First-principles data

According to r2SCAN, CaLaZnIn [F-43m] has a lattice constant a of 7.646 Å, a density of 5.337 g/cm³, a mean distance to the nearest neighbour of 3.311 Å and a shortest distance between two atoms of 3.311 Å.
At the r2SCAN level, Pt5NiGe4 [Amm2] shows a lattice constant a of 7.436 Å, a lattice constant b of 3.482 Å, a lattice constant c of 12.12 Å, a density of 14.02 g/cm³, a mean distance to the nearest neighbour of 2.507 Å and a shortest distance between two atoms of 2.473 Å.
At the PBEsol level, Fe-site Ga in Mn₃FeAl₄ [P4/mmm, No. 123] (1/4 substitution) shows a lattice constant a of 2.757 Å, a lattice constant c of 13.28 Å, a mean distance from the doped site to its 8 nearest neighbours of 2.577 Å and a change in volume per atom of 3.283 %.
According to r2SCAN, HfPdCuIn [F4̄3m, No. 216] has a lattice constant a of 6.457 Å.
According to r2SCAN, Hf-site Ti in ScHfIrCu [F4̄3m, No. 216] (1/8 substitution) has a lattice constant a of 6.452 Å, a mean distance from the doped site to its 8 nearest neighbours of 2.730 Å and a change in volume per atom of -0.945 %.
According to PBEsol, S-site Sb in AgZn₂MnS₄ [I4̄2m, No. 121] (1/16 substitution) has a lattice constant a of 5.382 Å, a lattice constant c of 11.12 Å, a mean distance from the doped site to its 4 nearest neighbours of 2.617 Å and a change in volume per atom of 1.860 %.
At the HSE06 level, Cs3Rb2CuSb2 [R-3m] shows a lattice constant a of 6.377 Å, a lattice constant c of 29.29 Å, a density of 4.235 g/cm³, a mean distance to the nearest neighbour of 3.329 Å and a mean distance from Sb to its nearest neighbour of 2.523 Å.
At the r2SCAN level, Au₅AgZn₄ [P4/mmm, No. 123] shows a lattice constant a of 3.068 Å, a lattice constant c of 16.97 Å, a density of 14.07 g/cm³, a mean distance to the nearest neighbour of 2.730 Å and a shortest distance between two atoms of 2.690 Å.
At the r2SCAN level, O-site B in MgY₃O [C2/m, No. 12] (1/7 substitution) shows a lattice constant a of 6.906 Å, a lattice constant b of 6.907 Å, a lattice constant c of 4.883 Å, a mean distance from the doped site to its 6 nearest neighbours of 2.479 Å and a change in volume per atom of 3.030 %.
According to r2SCAN, Nb-site W in Nb₃Mo₄ [R3̄, No. 148] (1/12 substitution) has a lattice constant a of 11.99 Å, a lattice constant c of 5.551 Å, a mean distance from the doped site to its 8 nearest neighbours of 2.758 Å and a change in volume per atom of -0.442 %.
Experiment gives BaB6 (Pm-3m) a = 4.271 Å (CaB6 type, 300 K, X-ray diffraction) and a density of 4.36 g/cm³ (cubic, 289 K). According to PBEsol, barium hexaboride (BaB₆) [Pm3̄m, No. 221] has a lattice constant a of 4.241 Å, a density of 4.402 g/cm³, a mean distance to the nearest neighbour of 1.933 Å and a shortest distance between two atoms of 1.735 Å.
At the HSE06 level, La-site Y in LaCu₃S₃ [R3̄, No. 148] (1/4 substitution) shows a lattice constant a of 6.812 Å, a lattice constant c of 19.71 Å, a mean distance from the doped site to its 6 nearest neighbours of 2.775 Å and a change in volume per atom of -1.704 %.
At the r2SCAN level, Ti-site As in anti-CdI2-type dititanium oxide (1/18 substitution) shows a lattice constant a of 2.935 Å, a lattice constant c of 4.926 Å, a mean distance from the doped site to its 3 nearest neighbours of 2.481 Å and a change in volume per atom of 1.196 %.
According to r2SCAN, Si-site Pb in monoclinic Pt₃Si (1/8 substitution) has a lattice constant a of 7.839 Å, a lattice constant b of 7.844 Å, a lattice constant c of 5.451 Å, a mean distance from the doped site to its 6 nearest neighbours of 2.691 Å and a change in volume per atom of 2.249 %.
At the r2SCAN level, Sn-site Sb (9-fold site) in Ca₃Ni₂Sn₄ [C2/m, No. 12] (1/16 substitution) shows a lattice constant a of 11.18 Å, a lattice constant b of 4.581 Å, a lattice constant c of 8.668 Å, a mean distance from the doped site to its nearest neighbour of 2.536 Å and a change in volume per atom of -0.031 %.
According to r2SCAN, BaPtSn₃ [Fmm2, No. 42] has a lattice constant a of 6.983 Å, a lattice constant b of 6.996 Å, a lattice constant c of 11.12 Å, a density of 8.419 g/cm³, a mean distance to the nearest neighbour of 2.863 Å and a mean distance from Ba to its 17 nearest neighbours of 3.744 Å.
At the r2SCAN level, Cu-site Be in chalcopyrite copper gallium sulfide (1/8 substitution) shows a lattice constant a of 5.327 Å, a lattice constant c of 10.46 Å, a mean distance from the doped site to its 4 nearest neighbours of 2.122 Å and a change in volume per atom of -0.237 %.
According to r2SCAN, Pt substituting for Pd (6-fold site) in La6Pd13Zn4 [Im-3m] (1 in 26) has a lattice constant a of 9.712 Å, a mean distance from the doped site to its 6 nearest neighbours of 2.944 Å and a change in volume per atom of -0.031 %.
According to r2SCAN, Y₃Au₂Ga [P4/mmm, No. 123] has a lattice constant a of 3.574 Å, a lattice constant c of 10.80 Å, a density of 8.794 g/cm³, a mean distance to the nearest neighbour of 3.091 Å and a shortest distance between two atoms of 3.079 Å.
At the r2SCAN level, Cl substituting for F (site 2 of 3) in Ba2F5 [Ibam] (5% Cl) shows a lattice constant a of 6.975 Å, a lattice constant b of 13.89 Å, a lattice constant c of 5.033 Å, a mean distance from the doped site to its 2 nearest neighbours of 1.863 Å and a change in volume per atom of 3.525 %.
According to r2SCAN, Ti2TaRu6Al3 [P-3m1] has a lattice constant a of 4.304 Å, a lattice constant c of 10.54 Å, a density of 9.469 g/cm³, a mean distance to the nearest neighbour of 2.614 Å and a shortest distance between two atoms of 2.599 Å.
According to r2SCAN, TaNb₃C₂ [Pmn2₁, No. 31] has a lattice constant a of 3.086 Å, a lattice constant b of 10.96 Å, a lattice constant c of 4.966 Å, a density of 9.567 g/cm³, a mean distance to the nearest neighbour of 2.178 Å and a shortest distance between two atoms of 2.168 Å.
At the r2SCAN level, O-site Se in pyrite-type iridium oxide (1/16 substitution) shows a lattice constant a of 4.973 Å, a mean distance from the doped site to its 3 nearest neighbours of 2.174 Å and a change in volume per atom of 5.586 %.
At the r2SCAN level, TiV₂₇Co₄ [I4/mmm, No. 139] shows a lattice constant a of 8.338 Å and a lattice constant c of 11.77 Å.